Computed values

compound & system & method & remark & result \\
\hline
α-cristobalite SiO2(101) with 4.9 single silanols per nm² & Si atom (in C3H9O4Si; bonded to 2 O and C, and to O of the surface) of the adsorbed product of the step O-SiMe2(OMe)* + O3 → O-SiMe(OMe)(OOOMe)* (earlier: SiMe2(OMe)2 binds at O-H and loses OMe as MeOH), coverage 0.61 per nm² & HSE06 ΔSCF on r2SCAN+rVV10 geometries & not checked against measurements; the product may have lower forms & core-level Si 2p3/2 binding-energy shift (relative to Si bonded to 2 O and 2 C in gaseous SiMe2(OMe)2) 1.35 eV \\
hydroxylated monoclinic HfO2 (-111) facet with 2.3 terminal OH and 2.3 μ-OH groups per nm² & Si atom (bonded to C and 3 Cl, and to O of the surface) of intact adsorbed SiMeCl3, coverage 0.76 per nm² & PBEsol ΔSCF on r2SCAN+rVV10 geometries & not checked against measurements; at best metastable, as a reacted form is lower & core-level Si 2p3/2 binding-energy shift (relative to Si bonded to C and 3 Cl in gaseous SiMeCl3) -1.07 eV \\
clean TiN(100) slab & Si atom (in C3H10NSi; bonded to N and 3 C) of the adsorbed product of the step SiMe3(NHSiMe3) → SiMe3* + NHSiMe3*, coverage 0.86 per nm² & RPBE ΔSCF on r2SCAN+rVV10 geometries & not checked against measurements; the program warned about the relaxation's electronic state; the product may have lower forms; the hole is probably overscreened in this small cell & core-level Si 2p3/2 binding-energy shift (relative to Si bonded to N and 3 C in gaseous SiMe3(NHSiMe3), after adding the adsorbate-free surface's work function) -1.94 eV \\